Computed values

[r2SCAN+rVV10] cubic CuI(100) covered by cubic CdSe(100), lattice match 2: separation work = 1.27 J/m2, shortest interfacial contact distance = 2.35 Å, dipole-induced energy shift at the interface = 0.02 eV